With r2SCAN+rVV10, we obtain for orthorhombic NiScAs (Pnma) a volume of 15 Å³ per atom.

Calculations on tetragonal AlCu2BSe4 (I-42m) with HSE yield a calculated least direct gap of 1.70 eV, a density of 5.16 g/cm³ and an energy above competing phases of 55 meV/atom.

Calculations on cubic NbTi (Pm-3m) with r²SCAN yield a net moment of 0.0 μB per atom.

Calculations on hexagonal Li7B2 (P-6m2) with GGA-PBEsol yield a phonon-limited resistivity at 300 K along the best direction of 10.68 μΩ cm, a ratio of the highest to the lowest resistivity by direction of 3.92, a phonon-limited resistivity at 77 K by Ziman's formula of 1.56 μΩ cm, a rise of the phonon-limited resistivity with temperature at 300 K of 0.42 % per K, a Drude lifetime of the electrons at 300 K of 12.4 fs and a plasma energy in PBEsol of 5.27 eV.

Calculations on monoclinic In3ICl2 (P2_1/m) with r2SCAN+rVV10 yield a density of 4.91 g/cm³, an energy above competing phases of 9 meV/atom and a cohesive energy of 2.84 eV/atom.

With r²SCAN, we obtain for Na2SO3 (P-3) an electronic permittivity of 2.44, a lowest optical vibration of 90 cm⁻¹, a highest vibration at Γ, with the longitudinal shift of 1041 cm⁻¹ and a polar coupling factor 1/ε∞ − 1/ε0 of 0.251.

With r²SCAN, we obtain for Nb4CoGe (P4/mcc) a logarithmic mean energy of the phonons that couple in r2SCAN of 17.9 meV, a London penetration depth without defects in r2SCAN of 111 nm, a coherence length without defects of 42 nm, a spread of the superconducting gap over the Fermi surface in r2SCAN of 37 % and a product of λ and the phonons' mean square energy in r2SCAN of 250 meV².

Calculations on BaAl2P2 (P63/mmc) with r2SCAN+rVV10 yield a volume of 24 Å³ per atom.

With HSE, we obtain for orthorhombic Nb2TiON4 (Cmc2_1) a calculated least direct gap of 2.10 eV.

With r²SCAN, we obtain for tetragonal AgPt5P (P4/mmm) a width of the hyperbolic range of photon energy of 0.00 eV, a chroma C* of 7, a lightness L* of 84, a redness a* of 0.00, a yellowness b* of 7 and a least plasma energy over polarisations of 5.40 eV.

With r²SCAN, we obtain for trigonal ZrTiCH (P3m1) a net moment of 0.0 μB per atom.

With LDA, we obtain for triclinic WVNaO6 (P1) an energy of formation of -2.5 eV per atom.

Calculations on triclinic WSnO3F2 (P1) with r²SCAN yield a net moment of 0.0 μB per atom.

Calculations on zincblende GaAs with at 0 K, r2SCAN yield a largest clamped Pockels coefficient r of 2.69 pm/V, a largest clamped n³r of 107.3 pm/V and a clamped n³r over the permittivity along the field in the best direction of 7.87 pm/V.

With r²SCAN, we obtain for cubic In8NiK (Fm-3m) an energy of formation of -0.1 eV per atom.

Calculations on rhombohedral Ba2B3S6Cl (R32) with HSE (remark: without LO-TO splitting) yield a top optical phonon of 956 cm⁻¹.

With r2SCAN+rVV10, we obtain for Na2AgSb (Cmcm) a density of 4.46 g/cm³, an energy above competing phases of -30 meV/atom and a cohesive energy of 2.48 eV/atom.

With r2SCAN with spin-orbit coupling, we obtain for La2GeI2 (R-3m) an inversion energy by r2SCAN (negative if inverted) of 0.57 eV.

With r2SCAN+U, we obtain for rhombohedral AlCoBi2O6 (R3) a net moment of 0.0 μB per atom.

With r2SCAN+rVV10, we obtain for rhombohedral Cr2PbRb2O8 (R-3m) a density of 4.98 g/cm³, an energy above competing phases of -12 meV/atom and a cohesive energy of 4.71 eV/atom.

With r2SCAN+rVV10, we obtain for orthorhombic LaGe (Cmcm) an energy of formation of -0.9 eV per atom.

With r²SCAN, we obtain for triclinic InHgF4 (P-1) an energy of formation of -2.3 eV per atom.

Calculations on orthorhombic PtPd2H2 (Pbam) with GGA-PBEsol yield a volume of 10 Å³ per atom.

With r2SCAN, averaged at 300 K, we obtain for orthorhombic SnSe (Pnma) a mean hole mass of 0.29 mₑ. In experiments on it, the hole mass is 0.15 m_e (orthorhombic, distorted NaCl).